HSE06 on r2SCAN geometries gives an In atom (bonded to 6 O at 2.14 to 2.38 Å) in InGaZnO4 with an amorphous structure (defect-free, quenched sample 5) (remark: such values missed their lab check, which had only other elements; a learned potential made the glass; the sign means little, as η is near 1) a nuclear quadrupole interaction constant C_Q(¹¹⁵In) of 159 MHz.
LAK on r2SCAN geometries gives an In atom (with a share of the trapped electrons; neighbours O at 2.15, 2.19, 2.30 and 2.46 Å; nearest metal Zn at 2.64 Å; 4.89 Å from the defect) at interstitial H (charge -1; as a hydroxyl; nearest metals Zn at 2.1 Å, In at 2.4 Å, Zn at 2.5 Å, Zn at 2.6 Å and Zn at 2.9 Å) in a-InGaZnO (In:Ga:Zn = 5:1:6) (remark: such values missed their lab check, which had only other elements; a learned potential made the glass; the structure isn't a minimum in HSE06; it may ionize in a larger cell; metals trap two of the electrons, and in HSE06 such forms are almost never as stable as charge +1; includes a lasting rearrangement of the glass) a nuclear quadrupole interaction constant C_Q(¹¹⁵In) of -297 MHz and an asymmetry ηQ of the quadrupole coupling tensor of 0.27.
HSE06 on r2SCAN geometries predicts that an In atom (bonded to 6 O; 3.63 Å from the defect) at an O vacancy (charge +2; the missing O was bonded to 2 In, 1 Ga and 1 Zn; nearest metals Ga at 2.0 Å, In at 2.1 Å, In at 2.5 Å, Zn at 2.6 Å and Zn at 3.2 Å) in a-InGaZnO (In:Ga:Zn = 4:2:3) (remark: such values missed their lab check, which had only other elements; a learned potential made the glass) has a nuclear quadrupole interaction constant C_Q(¹¹⁵In) of 170 MHz.
r2SCAN predicts that an In atom (bonded to 6 O; 3.87 Å from the defect) at interstitial H (charge -1; as H on metal; nearest metals In at 1.8 Å, In at 2.0 Å, Ga at 2.8 Å, In at 3.1 Å and Zn at 3.2 Å) in a-InGaZnO (In:Ga:Zn = 2:2:1) (remark: such values missed their lab check, which had only other elements; a learned potential made the glass; usually not the lowest form at this charge) has a nuclear quadrupole interaction constant C_Q(¹¹⁵In) of 264 MHz and an asymmetry ηQ of the quadrupole coupling tensor of 0.31.
r2SCAN gives an In atom (bonded to 6 O at 2.12 to 2.26 Å) in a-InGaZnO (In:Ga:Zn = 2:3:1) (defect-free, quenched sample 2) (remark: such values missed their lab check, which had only other elements; a learned potential made the glass) a nuclear quadrupole interaction constant C_Q(¹¹⁵In) of 121 MHz and an asymmetry ηQ of the quadrupole coupling tensor of 0.80.
r2SCAN gives an In atom (with a share of the trapped electrons; neighbours O at 2.14, 2.21, 2.25 and 2.40 Å; nearest metal Ga at 2.89 Å; 1.68 Å from the defect) at an O vacancy (charge 0; the missing O was bonded to 2 In and 1 Ga; nearest metals Ga at 1.6 Å, In at 1.7 Å, In at 2.2 Å, Zn at 3.8 Å and In at 3.9 Å) in a-InGaZnO (In:Ga:Zn = 2:1:1) (remark: such values missed their lab check, which had only other elements; a learned potential made the glass) a nuclear quadrupole interaction constant C_Q(¹¹⁵In) of -291 MHz and an asymmetry ηQ of the quadrupole coupling tensor of 0.07.
HSE06 on r2SCAN geometries gives an In atom (with a share of the trapped electrons; neighbours O at 2.10, 2.17, 2.25, 2.28 and 2.37 Å; nearest metal In at 2.94 Å; 5.31 Å from the defect) at interstitial H (charge -1; as a hydroxyl; nearest metals In at 2.5 Å, In at 2.5 Å, In at 2.6 Å, In at 2.8 Å and In at 2.8 Å) in In2O3 with an amorphous structure (remark: such values missed their lab check, which had only other elements; a learned potential made the glass; it may ionize in a larger cell; metals trap two of the electrons, and in HSE06 such forms are almost never as stable as charge +1; includes a lasting rearrangement of the glass) a nuclear quadrupole interaction constant C_Q(¹¹⁵In) of 232 MHz and an asymmetry ηQ of the quadrupole coupling tensor of 0.60.
LAK on r2SCAN geometries gives an In atom (with a share of the trapped electrons; neighbours O at 2.15, 2.17, 2.28 and 2.40 Å; nearest metal In at 2.83 Å; 1.9 Å from the defect) at an O vacancy (charge 0; the missing O was bonded to 3 In; nearest metals In at 1.8 Å, In at 1.9 Å, In at 2.7 Å, Zn at 3.0 Å and Zn at 3.3 Å) in amorphous indium zinc oxide with an atomic In:Zn ratio of 1:1 (remark: such values missed their lab check, which had only other elements; a learned potential made the glass) a nuclear quadrupole interaction constant C_Q(¹¹⁵In) of -263 MHz and an asymmetry ηQ of the quadrupole coupling tensor of 0.53.
HSE06 on r2SCAN geometries predicts that an In atom (bonded to 5 O; 2.77 Å from the defect) at an O vacancy holding two H (charge 0; as two H on metals; the missing O was bonded to 4 In; nearest metals In at 2.1 Å, In at 2.2 Å, In at 2.6 Å, In at 2.6 Å and In at 3.5 Å) in amorphous indium gallium oxide with an atomic In:Ga ratio of 2:1 (remark: such values missed their lab check, which had only other elements; a learned potential made the glass) has a nuclear quadrupole interaction constant C_Q(¹¹⁵In) of 208 MHz.
HSE06 on r2SCAN geometries gives an In atom (bonded to 6 O at 2.07 to 2.33 Å) in a-InGaZnO (In:Ga:Zn = 4:1:1) (defect-free, quenched sample 3) (remark: such values missed their lab check, which had only other elements; a learned potential made the glass) a nuclear quadrupole interaction constant C_Q(¹¹⁵In) of 210 MHz.
r2SCAN predicts that an In atom (bonded to 6 O; 3.23 Å from the defect) at an O vacancy holding one H (charge +1; as H on metal; the missing O was bonded to 1 In and 2 Ga; nearest metals Ga at 1.8 Å, In at 2.0 Å, Ga at 2.7 Å, Ga at 3.0 Å and In at 3.2 Å) in amorphous indium gallium oxide with an atomic In:Ga ratio of 1:1 (remark: such values missed their lab check, which had only other elements; a learned potential made the glass) has a nuclear quadrupole interaction constant C_Q(¹¹⁵In) of 181 MHz and an asymmetry ηQ of the quadrupole coupling tensor of 0.71.
HSE06 on r2SCAN geometries gives an In atom (bonded to 5 O; to 6 O without the defect; 2.97 Å from the defect) at an O vacancy (charge +2; the missing O was bonded to 4 In; nearest metals In at 2.0 Å, In at 2.2 Å, In at 2.3 Å, In at 3.0 Å and Ga at 3.2 Å) in amorphous indium gallium oxide with an atomic In:Ga ratio of 3:1 (remark: such values missed their lab check, which had only other elements; a learned potential made the glass) a nuclear quadrupole interaction constant C_Q(¹¹⁵In) of 342 MHz.
r2SCAN predicts that an In atom (bonded to 5 O and 1 H; to 6 O without the defect; 1.81 Å from the defect) at an O vacancy holding one H (charge -1; as H on metal; the missing O was bonded to 2 In, 1 Ga and 1 Zn; nearest metals Ga at 1.9 Å, Zn at 1.9 Å, In at 2.1 Å, In at 2.3 Å and In at 3.7 Å) in a-InGaZnO (In:Ga:Zn = 3:1:2) (remark: such values missed their lab check, which had only other elements; a learned potential made the glass; metals trap two of the electrons, and in HSE06 such forms are almost never as stable as charge +1) has a nuclear quadrupole interaction constant C_Q(¹¹⁵In) of -201 MHz and an asymmetry ηQ of the quadrupole coupling tensor of 0.79.
HSE06 on r2SCAN geometries predicts that an In atom (bonded to 6 O at 2.06 to 2.30 Å) in a-InGaZnO (In:Ga:Zn = 1:1:2) (defect-free, quenched sample 1) (remark: such values missed their lab check, which had only other elements; a learned potential made the glass; the sign means little, as η is near 1) has a nuclear quadrupole interaction constant C_Q(¹¹⁵In) of 192 MHz.
HSE06 on r2SCAN geometries predicts that an In atom (bonded to 6 O; 3.49 Å from the defect) at interstitial H (charge -1; as H on metal; nearest metals In at 1.9 Å, In at 2.0 Å, Ga at 2.8 Å, Ga at 3.0 Å and In at 3.5 Å) in a-InGaZnO (In:Ga:Zn = 3:2:1) (remark: such values missed their lab check, which had only other elements; a learned potential made the glass; the structure isn't a minimum in HSE06; usually not the lowest form at this charge) has a nuclear quadrupole interaction constant C_Q(¹¹⁵In) of 144 MHz.
HSE06 on r2SCAN geometries gives an In atom (with a share of the trapped electrons; neighbours O at 2.20, 2.20, 2.25 and 2.46 Å; nearest metal Zn at 2.85 Å; 3.07 Å from the defect) at interstitial H (charge -1; as a hydroxyl; nearest metals Zn at 2.3 Å, Zn at 2.4 Å, Zn at 2.4 Å, Zn at 2.5 Å and In at 2.8 Å) in amorphous indium zinc oxide with an atomic In:Zn ratio of 1:5 (remark: such values missed their lab check, which had only other elements; a learned potential made the glass; it may ionize in a larger cell; metals trap two of the electrons, and in HSE06 such forms are almost never as stable as charge +1; the sign means little, as η is near 1) a nuclear quadrupole interaction constant C_Q(¹¹⁵In) of 155 MHz and an asymmetry ηQ of the quadrupole coupling tensor of 0.98.
HSE06 on r2SCAN geometries predicts that an In atom (neighbours O at 2.07, 2.11, 2.12, 2.16 and 2.16 Å; nearest metal Zn at 2.99 Å; 2.58 Å from the defect) at interstitial H (charge +1; as a hydroxyl; nearest metals Zn at 2.5 Å, Zn at 2.6 Å, In at 2.6 Å, In at 2.6 Å and Zn at 2.8 Å) in amorphous indium zinc oxide with an atomic In:Zn ratio of 1:2 (remark: such values missed their lab check, which had only other elements; a learned potential made the glass) has a nuclear quadrupole interaction constant C_Q(¹¹⁵In) of 302 MHz and an asymmetry ηQ of the quadrupole coupling tensor of 0.21.
r2SCAN gives an In atom (bonded to 6 O at 2.07 to 2.56 Å) in amorphous indium zinc oxide with an atomic In:Zn ratio of 2:1 (defect-free, quenched sample 2) (remark: such values missed their lab check, which had only other elements; a learned potential made the glass) a nuclear quadrupole interaction constant C_Q(¹¹⁵In) of 278 MHz and an asymmetry ηQ of the quadrupole coupling tensor of 0.50.
r2SCAN with semicore states predicts that an In atom (bonded to 5 O at 2.08 to 2.23 Å) in amorphous In-Ga-Zn oxide (In:Ga:Zn = 1:1:4) (defect-free, quenched sample 1) (remark: such values missed their lab check, which had only other elements; a learned potential made the glass) has a nuclear quadrupole interaction constant C_Q(¹¹⁵In) of 193 MHz.
r2SCAN predicts that an In atom (neighbours O at 2.05, 2.12, 2.13, 2.15 and 2.35 Å; nearest metal In at 3.10 Å; 2.44 Å from the defect) at interstitial H (charge +1; as a hydroxyl; nearest metals In at 2.4 Å, In at 2.8 Å, Zn at 2.8 Å, In at 2.8 Å and In at 2.9 Å) in a-InGaZnO (In:Ga:Zn = 3:1:1) (remark: such values missed their lab check, which had only other elements; a learned potential made the glass) has a nuclear quadrupole interaction constant C_Q(¹¹⁵In) of -187 MHz and an asymmetry ηQ of the quadrupole coupling tensor of 0.37.
r2SCAN gives an In atom (bonded to 4 O; to 5 O without the defect; 2.62 Å from the defect) at an O vacancy (charge +2; the missing O was bonded to 1 In and 3 Zn; nearest metals Zn at 1.9 Å, In at 2.6 Å, Zn at 2.7 Å, Zn at 2.7 Å and Zn at 3.1 Å) in amorphous indium zinc oxide with an atomic In:Zn ratio of 1:3 (remark: such values missed their lab check, which had only other elements; a learned potential made the glass) a nuclear quadrupole interaction constant C_Q(¹¹⁵In) of 250 MHz and an asymmetry ηQ of the quadrupole coupling tensor of 0.78.
LAK on r2SCAN geometries predicts that an In atom (bonded to 6 O; 3.90 Å from the defect) at an O vacancy holding one H (charge +1; as H on metal; the missing O was bonded to 4 In; nearest metals In at 2.1 Å, In at 2.2 Å, In at 2.3 Å, In at 2.6 Å and In at 3.5 Å) in a-InGaZnO (In:Ga:Zn = 10:1:1) (remark: such values missed their lab check, which had only other elements; a learned potential made the glass) has a nuclear quadrupole interaction constant C_Q(¹¹⁵In) of 201 MHz.